Computed values

LAK on r2SCAN geometries predicts that an O atom (bonded to 2 Ga and 1 Zn; 2.69 Å from the defect) at an O vacancy (charge 0; the missing O was bonded to 3 Ga; nearest metals Ga at 1.5 Å, Ga at 1.7 Å, Ga at 2.4 Å, Ga at 3.1 Å and Ga at 3.4 Å) in Ga-Zn-O in the amorphous phase (Ga:Zn at. ratio 5:1) (remark: such values missed their lab check; a learned potential made the glass) has a C_Q(¹⁷O) of 4.78 MHz.
r2SCAN molecular dynamics predicts that the recoil ejection of Cl from the surface of aminated monoclinic HfO2(001), with 3.8 bridging NH2 and 3.8 bridging OH per nm², then modified (added HCl: 5.7 per nm²) (kick along the outward normal to the Cl atom, which has no covalent bonds to the surface and lies 0.08 Å below the highest atom, 1.06 nm² cell at 0 K, one trajectory after a recoil of 1.248 eV, the departing fragment being the kicked atoms with any ligands that hung on them, less any that have broken away) (remark: may be off, as the trajectory didn't conserve energy well) has a μ of the departing fragment within its integration spheres at 20.8 fs of 0.00 μ_B, a μ of the departing fragment within its integration spheres at 41.8 fs of 0.00 μ_B, a μ of the departing fragment within its integration spheres at 70.3 fs of 0.00 μ_B, a μ of the departing fragment within its integration spheres at 104.8 fs of 0.00 μ_B, a μ of the departing fragment within its integration spheres at 136.3 fs of 0.00 μ_B and a μ of the departing fragment within its integration spheres at 179.8 fs of 0.00 μ_B.